Calculated properties

Crystal, Symmetry, Method, Result
TaCu₅, No. 189, GGA-PBEsol, electron-phonon resistivity at 300 K 13.4 μΩ·cm
Sc₂InYN₄, No. 10, r²SCAN, computed direct band gap 1.198 eV